First-principles data

Formula; Space group; Functional; Wavelength of the reflectance dip [nm]; Reflectivity at the dip wavelength [%]
CuFe2Ti3; No. 123; r2SCAN; 440; 47
AuSmAs2; No. 64; r2SCAN; 440; 47
GaNb2C MAX phase; -; r2SCAN; 620; 47
SnCu6Ge; No. 187; r2SCAN; 450; 51
Y3Zn2; P4/mmm; r2SCAN; 400; 46
HfZrMoPt; F-43m; r2SCAN; 470; 49
Au3IrSr2Ge4; No. 115; r2SCAN; 410; 37
L12 Au3Pd; -; r2SCAN; 510; 48
Mn6GeSi; No. 123; r2SCAN; 420; 48
ScYLa2Te4; No. 10; r²SCAN+rVV10; 500; 12
Zn2Ag5Ca4; No. 10; r2SCAN; 670; 68
CaFeRuSi2; I-4m2; r2SCAN; 420; 43